crystal  symmetry  system  functional  result
Ga2ZrSe4  No. 187  -  DFT-HSE06  theoretical band gap 0.00 eV
Ni2PtSi6  No. 71  -  DFT-r2SCAN  density 6.32 g/cm³; cohesive energy 5.14 eV/atom; states at Fermi level 0.273 per eV per atom
Ni5ZnGe3 (10-10) surface  No. 193  slab: large  RPBE  adsorption energy of H by RPBE -0.35 eV; adsorption energy of S by RPBE -0.99 eV; adsorption energy of H less that of S by RPBE 0.64 eV
Na8Mg9Al6SiP16  No. 1  -  the study of doping limits (r2SCAN, against HSE06's band edges)  p-type doping limit above the valence-band top 0.80 eV; n-type doping limit below the conduction-band bottom 0.90 eV; lower doping limit 0.80 eV
D023-ZrGa3  -  -  DFT-r2SCAN  shear modulus 77 GPa; Young's modulus 187 GPa
TaMo5Te8 (10-11) surface  No. 144  -  DFT-r2SCAN  surface energy 0.28 J/m²
CsLa2PS2  P63/mmc  -  DFT-HSE06  theoretical band gap 1.73 eV
BiAs3O6  No. 19  -  DFT-r2SCAN  net moment 0.00 μB per atom